Hf-Cu compound Hf2Cu3 in P4/nmm, #129 / vdW-DF2 (remark: doubtful: it includes the strain energy of another functional's geometry) / enthalpy of formation: -0.1 eV per atom
W-Ni compound WNi3 in P4/mmm, #123 / DFT (PBEsol) / enthalpy of formation: 0.0 eV per atom
Mn2CoRhZn4 in P4/mmm, 2 + 2 superlattice / DFT (r2SCAN) / magnetic moment: 1.2 μB/atom
Mg-Ta-Pd compound Mg2TaPd3 in P4/mmm, #123 / hybrid DFT (HSE06) / enthalpy of formation: -0.7 eV per atom
cadmium bromide CdBr2, nanosheet, two layers, turned 180°, Br over Cd / DFT-LDA / ionization potential (IP): 7.2 eV
O8Si2TiW in Pmm2, #25, 2 + 2 superlattice / DFT (r2SCAN) / average distance d_avg from Ti to the 6 nearest atoms: 1.990 Å
manganese oxide Mn6O in P-31m, #162 / hybrid DFT (HSE06) / calculated energy gap: 0.0 eV
Pb2Bi2S5, sheet, two layers, parallel, S over Bi / TASK / calculated Eg (direct): 1.728 eV
yttrium ruthenium zinc boride Y2RuZnB in P4/mmm, #123 / DFT (r2SCAN) / near-Fermi-level density of states (DOS, window half-width ≈ 0.4 eV): 0.519 states/eV per atom
perovskite-type NbO3Rb in Amm2, #38 / DFT (PBEsol) / enthalpy of formation: -2.6 eV per atom
Nb-Mo-W-Al compound NbMoWAl in P4/mmm, #123, 1 + 1 superlattice / DFT (PBEsol) / C33: 254.2 GPa / C44: 132.1 GPa / Poisson's ratio (Voigt–Reuss–Hill average): 0.345 / vL (polycrystal): 5.490 km s⁻¹ / polycrystalline shear wave velocity: 2.672 km s⁻¹ / Debye temperature from elastic constants: 356.7 K
lithium gold phosphide LiAuP2 in Cc, #9 / CAM-B3LYP (remark: doubtful: the step to a band edge, which was taken from another method's bands, may not hold here) / calculated energy gap: 3.1 eV